Simulation summary

At the r²SCAN level, Hf$_{28}$Si$_{5.3}$O$_{66.7}$ glass (remark: a learned potential made the glass) shows a static dielectric constant of 14.947.
At the r²SCAN level, In$_{14.7}$Al$_{11.2}$Sn$_{6.6}$Ga$_{6.2}$O$_{61.3}$ glass (remark: a learned potential made the glass) shows a static dielectric constant of 13.627.